Simulation summary

At the rev-vdW-DF2 level, Nb5 cluster adsorbed on monolayer MoSe₂ (lowest form found, unreacted with the surface) (remark: the same calculation in r2SCAN+rVV10 missed its lab check) shows a binding energy per atom against isolated adatoms (positive if bound) of 2.46 eV, an energy to detach one atom as an isolated adatom of 3.62 eV and an energy per atom relative to the bulk metal of 2.44 eV.

According to r2SCAN+rVV10, Pd4 cluster on defective freestanding 1L-MoS₂, with 1 of every 16 top-face S atoms missing (lowest form found, unreacted with the surface) (remark: this method missed its lab check; each separated part has a vacancy of its own; the flat form isn't level) has a binding energy per atom against isolated adatoms (positive if bound) of -1.20 eV, an energy to detach one atom as an isolated adatom of -1.36 eV and an energy to split into adsorbed clusters of 2 and 2 atoms of -1.11 eV.

According to r2SCAN+rVV10, W_2 cluster on graphene (lowest form found, unreacted with the surface) (remark: this method missed its lab check) has a binding energy per atom against isolated adatoms (positive if bound) of 1.88 eV, an energy to detach one atom as an isolated adatom of 3.77 eV, an energy per atom relative to the bulk metal of 5.88 eV and a binding energy per atom against free atoms (positive if bound) of 2.47 eV.

According to r2SCAN+rVV10, a 5-atom Sb cluster on Al(111) (lowest form found, unreacted with the surface) (remark: this method missed its lab check) has a binding energy per atom against isolated adatoms (positive if bound) of -0.20 eV, an energy to detach one atom as an isolated adatom of -0.16 eV, a binding energy per atom against free atoms (positive if bound) of 3.06 eV and an energy to split into adsorbed clusters of 3 and 2 atoms of -0.19 eV.